First-principles data

crystal  symmetry  system  method  remark  result
HfSc2CaO6  R-3  -  r2SCAN  -  lowest optical phonon at the zone centre (negative if imaginary) 122.5 cm⁻¹; mean electronic relative permittivity 3.630; long-wavelength refractive index (mean over directions) 1.905; birefringence (extraordinary less ordinary index) -0.276
LaY2F3At6  Cm  -  HSE06+D3(BJ)  -  lowest optical phonon at the zone centre (negative if imaginary) 52.85 cm⁻¹
Hf2ZrSSe5  P3m1  -  r2SCAN+D3(BJ)  -  lowest optical phonon at the zone centre (negative if imaginary) 18.39 cm⁻¹
Hg5Mg2STe6  R3m  -  PET-OMat-S (machine-learned potential)  -  lowest optical phonon at the zone centre (negative if imaginary) 13.85 cm⁻¹
PdAg5  Cmmm  +2.4% biaxial strain in the (100) plane  PET-MAD-S 1.6 (machine-learned potential)  -  lowest optical phonon at the zone centre (negative if imaginary) 78.93 cm⁻¹
RhSrKF6  P312  under biaxial strain of +1% in the (11-20) plane  r2SCAN  -  lowest optical phonon at the zone centre (negative if imaginary) -54.77 cm⁻¹; mean electronic relative permittivity 2.273; long-wavelength refractive index (mean over directions) 1.508
TiZrTe4  P2/m  under +5.4% shear between [010] and [100]  rVV10  -  lowest optical phonon at the zone centre (negative if imaginary) 71.33 cm⁻¹
antiperovskite Mn4N  Pm-3m  -  HSE06  -  lowest optical phonon at the zone centre (negative if imaginary) 191.3 cm⁻¹
Sc2YLi3S3Te3  P31m  -  PET-OMAD-S (machine-learned potential)  -  lowest optical phonon at the zone centre (negative if imaginary) 63.31 cm⁻¹
InSr2O3Cl  P4/nmm  -  PBEsol  -  lowest optical phonon at the zone centre (negative if imaginary) -75.90 cm⁻¹; mean electronic relative permittivity 3.933; long-wavelength refractive index (mean over directions) 1.983; birefringence (extraordinary less ordinary index) -0.006
AuSrSb  P6_3/mmc  -  optB88-vdW  -  lowest optical phonon at the zone centre (negative if imaginary) 17.81 cm⁻¹
MgNaAgSnS4  I-4  -  r2SCAN  -  lowest optical phonon at the zone centre (negative if imaginary) 50.28 cm⁻¹; mean electronic relative permittivity 4.771; long-wavelength refractive index (mean over directions) 2.184
Mn2CaAs2  P-3m1  under biaxial strain of +1% in the (0001) plane  SevenNet-l3i5 (machine-learned potential)  not the ground state  lowest optical phonon at the zone centre (negative if imaginary) 91.20 cm⁻¹
GaInSe2  P3m1  at p = 1.5 GPa  PET-MAD-S 1.6+D3(BJ) (machine-learned potential)  -  lowest optical phonon at the zone centre (negative if imaginary) 23.93 cm⁻¹
Mg2STe  P3m1  -  PBEsol  -  lowest optical phonon at the zone centre (negative if imaginary) 59.96 cm⁻¹
Sn2Ag  Fm-3m  under biaxial strain of +0.8% in the (111) plane  PBEsol  -  lowest optical phonon at the zone centre (negative if imaginary) 93.05 cm⁻¹
Sc4SSe3Te2  R3m  on the lattice of In4SSe3Te2  r2SCAN+D3(BJ)  -  lowest optical phonon at the zone centre (negative if imaginary) 14.89 cm⁻¹
B3N2P  C222  at p = 3 GPa  PBEsol  -  lowest optical phonon at the zone centre (negative if imaginary) 361.3 cm⁻¹; mean lattice thermal conductivity at 300 K 115.4 W/(m K); mean lattice thermal conductivity at 300 K with a single isotope of each element 123.3 W/(m K)
Pd2ZrSr  P4/mmm  under biaxial strain of -1.5% in the (001) plane  PBEsol  -  lowest optical phonon at the zone centre (negative if imaginary) 69.22 cm⁻¹
Pb3Sn3S2Se4  C2  under biaxial strain of +0.5% in the (010) plane  r2SCAN  -  lowest optical phonon at the zone centre (negative if imaginary) -45.72 cm⁻¹
Zn2Cu3Sr  P6/mmm  -  PBEsol  -  lowest optical phonon at the zone centre (negative if imaginary) 45.87 cm⁻¹; resistivity from phonons at 300 K (in the basal plane) 11.59 μΩ cm; resistivity from phonons at 300 K (along c) 5.446 μΩ cm; electron-phonon coupling constant λ 0.308; electrons' mean free path at 300 K 12.93 nm
PtK2S2  Cmc2_1  at p = 3 GPa  r2SCAN  -  lowest optical phonon at the zone centre (negative if imaginary) 23.88 cm⁻¹; mean electronic relative permittivity 4.982; long-wavelength refractive index (mean over directions) 2.232
GaAl6P3As4  R3m  -  r2SCAN  -  lowest optical phonon at the zone centre (negative if imaginary) 45.57 cm⁻¹
ZnTiZr  I4mm  same cell size and shape as ZrTiAg  HSE06  -  lowest optical phonon at the zone centre (negative if imaginary) 145.1 cm⁻¹
Rh3ScB2  P6/mmm  under +4.5% shear between [0001] and [1-100]  PET-OMAD-S (machine-learned potential)  -  lowest optical phonon at the zone centre (negative if imaginary) 35.22 cm⁻¹
MoW4Ta2  R-3m  -  HSE12s  -  lowest optical phonon at the zone centre (negative if imaginary) 138.5 cm⁻¹
OsNaCsO4  I-4  -  MACE-MPA-0 (machine-learned potential)  -  lowest optical phonon at the zone centre (negative if imaginary) 65.04 cm⁻¹
In2CuAgNi2  P3m1  under biaxial strain of -3% in the (11-20) plane  r2SCAN  -  lowest optical phonon at the zone centre (negative if imaginary) 64.44 cm⁻¹
Cu2GaAlSe4  I-4  -  r2SCAN  -  lowest optical phonon at the zone centre (negative if imaginary) 65.08 cm⁻¹
Mg2AsH  R-3m  -  PET-OMat-S (machine-learned potential)  -  lowest optical phonon at the zone centre (negative if imaginary) -370.4 cm⁻¹
ZnWTi2  Fm-3m  -  vdW-DF2  -  lowest optical phonon at the zone centre (negative if imaginary) 145.6 cm⁻¹
Al2Zr  P6/mmm  -  HSE06  -  lowest optical phonon at the zone centre (negative if imaginary) 149.9 cm⁻¹